Computed values

tetragonal GaAlSb₂ (gallium aluminum antimonide) (space group #115) | PET-OMat-S (machine-learned potential) | lattice thermal conductivity at 300 K, averaged over x, y and z 31.12 W m-1 K-1 | κL perpendicular to c at 300 K 31.39 W m-1 K-1 | c-axis lattice thermal conductivity at 300 K 30.59 W m-1 K-1 | orientation-averaged phonon thermal conductivity at 300 K for isotopically pure material 31.66 W m-1 K-1
trigonal GaBP₂ (space group #156), at 3 GPa | PET-MAD-S 1.6 (machine-learned potential) | lattice thermal conductivity at 300 K, averaged over x, y and z 72.67 W m-1 K-1 | κL perpendicular to c at 300 K 75.83 W m-1 K-1 | c-axis lattice thermal conductivity at 300 K 66.35 W m-1 K-1 | orientation-averaged phonon thermal conductivity at 300 K for isotopically pure material 78.52 W m-1 K-1
β-carborundum | DFT-PBEsol | lattice thermal conductivity at 300 K, averaged over x, y and z 462.5 W m-1 K-1 | orientation-averaged phonon thermal conductivity at 300 K for isotopically pure material 539.5 W m-1 K-1 [expt.: thermal conductivity 5 W/(cm K) (β (cubic, 3C))]
antifluorite dilithium telluride (space group #225) | PET-MAD-S 1.6 (machine-learned potential) | lattice thermal conductivity at 300 K, averaged over x, y and z 8.733 W m-1 K-1 | orientation-averaged phonon thermal conductivity at 300 K for isotopically pure material 9.514 W m-1 K-1